When boron trapped by the aluminum vacancy in V2AlC [No. 194] is calculated with RPBE on rescaled r2SCAN geometries (remark: not checked against measurements), the log10 of the vacancy concentration per host atom required to trap 50% of the B at 100 °C is -33.8, the log10 of the vacancy concentration per host atom required to trap 50% of the B at 400 °C is -19.5 and the log10 of the vacancy concentration per host atom required to trap 50% of the B at 800 °C is -12.9.
We ran r2SCAN+rVV10 on rescaled r2SCAN geometries on B trapped at a vacancy of Ta in Ta4N5 [I4/m] (remark: not checked against measurements) and found that its log10 of the vacancy concentration per host atom required to trap 50% of the B at 100 °C is -29.4, its log10 of the vacancy concentration per host atom required to trap 50% of the B at 400 °C is -16.5 and its log10 of the vacancy concentration per host atom required to trap 50% of the B at 800 °C is -10.5.